Simulation summary

When the vanadium boride VB (I41/amd) (spin-orbit: if heavy) is calculated with r2SCAN with the coupling to phonons, the Sommerfeld coefficient γ (r2SCAN, SOC-corrected where applicable) is 1.90 mJ/(mol K²).

We ran r2SCAN meta-GGA on Al3 Ca2 Mg1 P1 Si3 (Pm) and found that its ΔEf is -0.53 eV atom⁻¹.

When the (110) surface of molybdenum silicide Mo3Si4 (I4/mmm) is calculated with r2SCAN meta-GGA, the E_vac − EF is 4.33 eV.

When the (101) surface of CaPdSi3 (I4mm) is calculated with DFT (PBEsol), the surface energy σ is 1.11 J/m^2.

We ran HSE06, of the electrons alone, at long wavelengths on CuB3P2S2 (P-4m2) and found that its Δn is 0.064 and its real part of the refractive index is 2.753.

When the (0001) surface of ordered Cs0.5Na0.5GdS2 (R-3m) is calculated with r2SCAN+rVV10 (remark: may be polar), the surface energy σ is 1.37 J/m^2.

We ran r2SCAN's bands fitted to HSE06's (with spin-orbit coupling) on Si2 Te3 (C2) (temperature: 600, bands: hse06, carriers: electrons, doping: 19) and found that its bandgap of the input band structure (HSE06 with SOC) is 1.71 eV.

We ran a photodiode's simulation (drift-diffusion, with HSE06's gap and AMSET on r2SCAN's bands) on Tl2Si2O7 (C2/m) (wavelength: 248, thickness: 2000, diameter: 80, bias: 5, gap: HSE06, bands: semilocal) and found that its photodiode 3 dB bandwidth is 4.06 GHz, its quantum efficiency under 248 nm illumination is 100 %, its bandwidth-efficiency product is 4.06 GHz and its saturation photocurrent density is 265.5 A/cm².